Computed values

Compound, Symmetry, System, Theory, Depth of empty surface states below the conduction band minimum [eV], Direction-averaged surface stress (tensile positive) [N/m]
rhombohedral Ba₃Sc₄O₉ (011̄2), R3̄m, "top layer half a layer of BaO, then O", DFT (r2SCAN), 0.31, 1.2